Formula; Space group; System; Functional; Mean separation of the defect's boron atom from 4 neighbouring nitrogen atoms [Å]; Total magnetic moment (spin contribution) [Bohr magnetons]
wurtzite AlN; P63mc, no. 186; B replacing Al, q = 0, C3v; r2SCAN; 1.680; 0